Calculated properties

Within PET-MAD-S 1.6 (machine-learned potential), cubic chromium (Im3̄m) is found to have a longitudinal acoustic velocity (polycrystalline average) of 6.518 km/s, a polycrystalline transverse sound velocity of 4.040 km/s and a Θ_D (elastic) of 588.5 K. Measurements on Cr (Im-3m) find a longitudinal speed of sound of 6.6 km/s (ultrasonic), a transverse speed of sound of 4.01 km/s and a Debye temperature of 630 K (low-temperature value).

Within MACE-MPA-0 (machine-learned potential), orthorhombic Mg₃SiTe (Pmmm) (remark: without LO-TO splitting) is found to have an ω_max(Γ) of 472 cm⁻¹.